DFT results

Crystal  Space group  Case  Theory  Remark  Result
BF/Ir(100)  -  -  optB88-vdW//rev-vdW-DF2  the same calculation in rev-vdW-DF2 missed its lab check  formation energy taking BH₃(g), HF(g) and H₂(g) as reference states -3.55 eV
orthorhombic ZrSi₂ (zirconium disilicide)  Cmcm  vacancy-mediated chromium diffusion, on Zr's site, paired with a Zr vacancy, axes c < a < b  r²SCAN  this method missed its lab check; may not be converged with the cell's size; an upper bound  diffusion activation energy at constant vacancy concentration 3.99 eV
the reaction H2* + Cl* → HCl* + H* on Si-terminated PtSi(011) (axes b < a < c) precovered with 6.3 Cl per nm²  -  1.58 nm² cell  harmonic transition-state theory on optB88-vdW//rev-vdW-DF2  the same calculation in rev-vdW-DF2 missed its lab check on clean surfaces' barriers; the layer rearranges into a higher form than its reference, and a lower one may exist  log₁₀(k1/s⁻¹), forward step, per site with θ = 1 for each adsorbed reactant, T = 200 °C 0.2; log₁₀(k1/s⁻¹), forward step, per site with θ = 1 for each adsorbed reactant, T = 300 °C 1.7; log₁₀(k1/s⁻¹), forward step, per site with θ = 1 for each adsorbed reactant, T = 400 °C 2.8
2H-tungsten disulfide  -  hydrogen interstitial defect (Hᵢ), total magnetic moment 0 μB for q = +1 and 1 μB for q = 0, metastable configuration at q = +1  DD-r2SCAN  such values missed their lab check  relaxation energy in charge state +1, from the equilibrium geometry of charge state 0 0.64 eV
the aqueous reaction HF + H16GeOSi9 (SMILES [OH][Ge]12[SiH2][SiH]3[SiH2][SiH]([SiH2][SiH]([SiH2]3)[SiH2]1)[SiH2]2) → H17FGeOSi9 (SMILES [OH][Ge]1([F])[SiH2][SiH]2[SiH2][SiH]([SiH3])[SiH2][SiH]([SiH2]2)[SiH2]1)  -  undissociated molecules at 1 mol/L in pure water, no explicit solvent  ωB97M-V/SMD//B3LYP-D4  checked against only a few measurements; the continuum hydrates HF too weakly  ΔG_rxn at 25 °C -18.0 kJ/mol; electronic energy difference ΔEel (products minus reactants) -45.4 kJ/mol
elementary step Mo(PF₃)₆* → Mo(PF₃)₅* + PF₃* on the Mo/N termination of β-Mo₂N(001)  -  -  RPBE//rev-vdW-DF2  a lower path, on which other bonds change too, may exist; only an estimate, as no saddle converged; further bonds break past the saddle  transition-state level on the energy profile, with the gas-phase reactant as zero 2.41 eV
CuInP₂Se₆ (monolayer, CuInP₂S₆-type)  -  at -1% biaxial strain, uniform polarization reversal at fixed lattice, at the transition state  r2SCAN+rVV10  not checked against measurements  Cu–Se distance at Cu with 6 neighbours 2.66 angstrom; In–Se distance at In with 6 neighbours 2.77 angstrom
adsorbate-free Ge(100) reconstructed p(2×2) with buckled dimers  -  reaction AlCl3 → AlCl2* + Cl* (dissociative adsorption), 1.28 nm² surface cell  r2SCAN+rVV10  -  d_Al-Ge (new bond, final state) 2.40 angstrom; d_Cl-Ge (new bond, final state) 2.19 angstrom